Calculated properties

H loss from cyclo[C(CH₂O)CHCHCHCH]* to the surface, giving cyclo[C(CHO)CHCHCHCH]* + H*, on Rh(100) by optB88-vdW//rev-vdW-DF2 (remark: the same calculation in rev-vdW-DF2 missed its lab check) → activation energy (Ea) relative to the adsorbed reactant state 0.80 eV
IrO(CH₂CHCHCH₂)(ads) → Ir(CH₂CHCHCH₂)(ads) + O(ads) on the Ir(100) surface by r2SCAN+rVV10//rev-vdW-DF2 (remark: the same calculation in rev-vdW-DF2 missed its lab check) → activation energy (Ea) relative to the adsorbed reactant state 0.62 eV